Calculated properties

compound; space group; theory; E_form [eV/atom]
orthorhombic SrMg2Ir; Cmcm, #63; DFT (r2SCAN); -0.32
P4O6S4; I-4c2; r2SCAN+rVV10; -1.35
orthorhombic KAuPaTe3; Cmcm, #63; r2SCAN+rVV10; -0.96
monoclinic Y3Ga3V2O12; C2/c, #15; r2SCAN+U; -3.00